Calculated properties

CoGaNi<sub>2</sub> [P4/mmm] (under uniaxial strain of -3% in the [001] direction, other dimensions fixed) was studied in rVV10, where its net magnetization equals 0.5 Bohr magnetons per atom.